With PBEsol on HSE06 geometries, we obtain for an O vacancy with added Cl (charge +1; 0.6 Å into the amorphous InGaZnO4 from the interface; nearest its centre are Cl at 0.0 Å, Si at 2.1 Å and Ga at 2.6 Å) in a stack of amorphous InGaZnO<sub>4</sub> with an amorphous SiO<sub>2</sub> overlayer (remark: atoms' shifts narrowly missed their lab check; one small model of the interface; includes a wider rearrangement of the stack) a defect-induced O 1s XPS binding energy shift in the initial-state approximation for an atom located 3.1 Å from the center of the defect, ranked 3rd of the 3 types there in descending order of value of -0.10 eV, an initial-state O 1s BE shift due to the defect for the atom with the 2nd highest of 3 distinct values 3.1 Å from its center of 0.26 eV, a defect-induced initial-state O 1s binding-energy shift for one atom 3.1 Å from the defect center (highest value among 3 site types at that distance) of 0.33 eV, a defect-induced initial-state Zn 2p core-level shift for one atom 3.2 Å from the defect center of 0.29 eV, a defect-induced O 1s core-level binding energy shift (initial-state approximation, single atom at 3.4 Å from the defect centre, lower-valued of 2 groups there) of 0.06 eV and a defect-induced chemical shift of the oxygen 1s binding energy (initial state, one atom, higher-valued of 2 environments at 3.4 Å from the defect centre) of 0.28 eV.